Simulation summary

- Ga1 In1 O4 Zn1 (P2/m), pair made of a Sn substitutional on Ga and a Zn vacancy defect, Ga and Zn ordered in rows, charge 0, spin 1/2, about C1 symmetry, nucleus: In with 6 O at 2.13 to 2.21 Å, 2.2 Å from the atom with the most spin: hybrid DFT (HSE06) (remark: this charge is never the stable one; the isotropic part lacks core polarization) isotropic ¹¹⁵In hyperfine coupling a -134 MHz, axial ¹¹⁵In hyperfine coupling b (A∥ = a + 2b) -0.96 MHz
- diamond cubic Si, pair made of an Al substitutional and an In substitutional, charge -1, spin 1/2, about C3v symmetry, nucleus: In with 3 Si at 2.52 Å and 1 Al at 2.71 Å, part of the defect, 2.71 Å from the atom with the most spin: PBEsol on HSE06 geometries (remark: the isotropic part lacks core polarization) isotropic ¹¹⁵In hyperfine coupling a 73.7 MHz, axial ¹¹⁵In hyperfine coupling b (A∥ = a + 2b) 119 MHz
- bixbyite In2O3 (Ia-3), native O interstitial, charge -1, spin 1/2, about C1 symmetry, nucleus: In with 7 O at 2.14 to 2.38 Å, 2.38 Å from the atom with the most spin: PBEsol on HSE06 geometries (remark: this charge is never the stable one; the isotropic part lacks core polarization) isotropic ¹¹⁵In hyperfine coupling a -107 MHz, axial ¹¹⁵In hyperfine coupling b (A∥ = a + 2b) 4.12 MHz
- zinc-blende InP (F-43m), vacancy of In, charge 0, spin 1/2, about Cs symmetry, nucleus: In with 3 P at 2.59 to 2.60 Å, with the most spin: DD-PBE0 on HSE06 geometries (remark: a lower, rearranged state exists; the state is in doubt; the isotropic part lacks core polarization) isotropic ¹¹⁵In hyperfine coupling a 3546 MHz, axial ¹¹⁵In hyperfine coupling b (A∥ = a + 2b) 81.9 MHz